{"formula": "FeBe3", "sg": "P4/mmm, #123", "case": "uniaxial strain ∥ [110]: +1.6%", "xc": "DFT-PBEsol", "remark": "not the ground state", "total magnetic moment per atom [μ_B/atom]": 0.0}